DFT results

crystal; symmetry; theory; result
AgPd2F6; C2/m; r2SCAN; "μ_Ag 0.47 Bohr magnetons; μ_Pd 0.07 Bohr magnetons"
Pd4SiP; No. 62; r2SCAN; "Bader volume averaged over Pd sites 15.4 Å^3; Bader volume averaged over Si sites 10.2 Å^3; Bader volume averaged over P sites 14.2 Å^3"
Ba2SrRhO6; Fm-3m; r2SCAN; formation energy -2.17 eV/atom
intermetallic LaMnPt2; No. 166; r2SCAN; formation energy -0.98 eV/atom
copper nickel telluride CuNi5Te8; No. 216; r2SCAN; "plasma energy 3.43 eV; √⟨v_F²⟩ 4.17 ×10⁵ m/s; ρ·λ 19.8 ×10⁻¹⁶ Ω m²"
Mn2CrSe3S; No. 8; r2SCAN; "orbital-resolved DOS at E_F for Mn 3d (eV⁻¹ per Mn atom) 0.28; orbital-resolved DOS at E_F for Cr 3d (eV⁻¹ per Cr atom) 0.088; orbital-resolved DOS at E_F for Se 4p (eV⁻¹ per Se atom) 0.27; orbital-resolved DOS at E_F for S 3p (eV⁻¹ per S atom) 0.21"
intermetallic TaW3; No. 63; r2SCAN; "elastic shear modulus 130 GPa; E 338 GPa; Poisson's coefficient ν 0.31; theoretical density 18.6 g/cc; B 292 GPa; universal elastic anisotropy (A_U) 0.08"
CsAlGeO4; No. 44; r2SCAN; "electron occupation of the 5p subshell per cesium atom 5.9; DOS-weighted average of E − E_VBM over occupied Cs 5p states -6.16 eV; electron occupation of the 3p subshell per aluminum atom 0.7; DOS-weighted average of E − E_VBM over occupied Al 3p states -2.97 eV; electron occupation of the 4s subshell per germanium atom 0.5; DOS-weighted average of E − E_VBM over occupied Ge 4s states -7.28 eV"
intermetallic CaAuInAl; No. 36; r2SCAN; "Bader volume averaged over Ca sites 14.1 Å^3; Bader volume averaged over Au sites 32.1 Å^3; Bader volume averaged over In sites 25.8 Å^3; Bader volume averaged over Al sites 14.7 Å^3"
AsTe3; No. 166; r2SCAN+rVV10; bulk modulus 62 GPa
intermetallic La2Ni5Ir5; No. 47; r2SCAN; "optical absorption per unit volume of a small spherical particle in water between 400 and 700 nm 13 μm²/μm³; optical absorption per unit volume of a small spherical particle in water between 700 and 1350 nm 3.4 μm²/μm³"
rubidium radium iron fluoride RbRa2Fe2F9; No. 1; r2SCAN+U; hole effective mass at 5° from the b axis 40 m_0